With DFT (r2SCAN), we obtain for a (101) slab of thorium sesquiselenide (Pnma, orthorhombic) a molecular H2 adsorption energy (DFT, r2SCAN) of -0.21 eV. Calculations on the (111) surface of In2Ir2O7 (Fd-3m) with DFT (r2SCAN) yield a molecular H2 adsorption energy (DFT, r2SCAN) of -0.88 eV. With DFT (r2SCAN), we obtain for a (001) slab of Gd2Tl3Sn3 (Pmmm, orthorhombic) a molecular H2 adsorption energy (DFT, r2SCAN) of -0.19 eV. With DFT (r2SCAN), we obtain for a (010) slab of ZnAl2GeN4 (Pmn2_1, orthorhombic) a molecular H2 adsorption energy (DFT, r2SCAN) of -0.13 eV.